1. chd* → cyclo[CH₂CHCHCHCHCH]* + H* over molybdenum (110) precovered with 5.3 iodine atoms per nm², 1.12 nm² cell, chd: 1,3-cyclohexadiene: harmonic transition-state theory on RPBE//rev-vdW-DF2 (remark: the layer rearranges into a higher form than its reference, and a lower one may exist; any barrier to entering the layer is left out; may be too fast, as any rise to the separated fragments isn't counted) log₁₀ of the reaction probability per gas-surface collision at 300 °C, without blocking by the layer -23.2
2. decomposition of SiH₃Cl* to SiH₂Cl* + H* on the Ni/Si termination of NiSi(111) in the presence of preadsorbed nickel (7.8 atoms/nm²), slab cell with a surface area of 1.16 nm²: harmonic transition-state theory on rev-vdW-DF2 (remark: this method missed its lab check on clean surfaces' barriers; the saddle is mainly another motion than the bond's breaking) log₁₀ of the surface reaction probability per collision from the gas phase at 300 °C 0.0